crystal	symmetry	system	method	remark	result
FeCoAl2	Fm-3m	(110) surface, 8.0 Å film	PBEsol	-	surface energy 2.53 J/m²
Cd3Mg2S6Zn	P3m1, No. 156	substitutional copper on the cadmium site (CuCd) (site 1 of 3), 1 out of 12	r2SCAN	-	lattice constant a 4.024 Å; lattice constant c 19.81 Å; mean distance from the doped site to its 4 nearest neighbours 2.326 Å; change in volume per atom -1.483 %
Al8FeOs2Ru	Pm, No. 6	-	PBEsol+DMFT	-	largest lasting moment of a d shell in the paramagnet 0.672 μB; largest instantaneous moment of a d shell 1.777 μB; mass enhancement of the quasiparticles 1.466
Ag2HfS6Ti2	P-31m, No. 162	-	r2SCAN	-	energy of formation -1.25 eV per atom
GeHfMg2O6	R3, No. 146	-	PBEsol	-	energy of formation -2.72 eV per atom
(001)-oriented anticotunnite Mg2Si surface	-	16.0-Å-thick slab	PET-OMAD-S (machine-learned potential)	-	surface energy 0.86 J/m²
A15 Mo3Pt	Pm-3n	Si substituting for Pt, 1 in 8	r2SCAN+SOC	-	substitution energy -0.94 eV
Zn3Ta2O8	C2/c	Hg substituting for Zn (site 2 of 2), 1 in 6	SevenNet-l3i5 (machine-learned potential)	-	substitution energy 2.81 eV
Cd3O7Zn4	R3m, No. 160	neutral vacancy on the cadmium sublattice (VCd) (site 2 of 3), simulation box of 42 atoms	AM05	doubtful: the moment doesn't fit the electron count, so bands are partly filled on this k-mesh	net spin moment of the cell 1.834 μB; largest spin moment on one atom 0.454 μB
AlFeHfRh	-	(110)-oriented film, about 9 Å thick, with gallium in place of the outermost aluminum	HSE06	doubtful	work function 4.12 eV
Ir7W	Fm-3m, No. 225	neutral vacancy on the iridium sublattice (VIr) (next to 12 Ir), Ir-rich environment, 32 atoms per supercell	PBEsol	doubtful	defect formation energy 2.12 eV
(110)-oriented Pb4Se5Sn surface	C2/m, No. 12	8.1-Å-thick slab	HISS+SOC	-	theoretical band gap 1.36 eV